Calculated properties

| Compound | Space group | Theory | Mean density of states in a window of roughly ±0.4 eV centred on EF [states/eV per atom] |
|---|---|---|---|
| Pb7Si3C4 | R3m, #160 | GAM | 0.386 |
| Co4CdInGe4 | C2/m, #12 | hybrid DFT (HSE06) | 0.409 |